Simulation summary

| crystal | space group | system | theory | theoretical bandgap energy [eV] |
|---|---|---|---|---|
| CaY3 | P63/mmc | - | r²SCAN | 0.0 |
| trigonal Pd3AgCu2Au2In4 | P3m1 | - | r²SCAN | 0.0 |
| hexagonal Hf4GeC2Bi(11-20) surface | P-6m2 | 8.3 Å thin film | r2SCAN+SOC | 0.0 |
| TiAl2 | Pmmn | (010) surface, 7.5 Å film | DFT-LDA | 0.0 |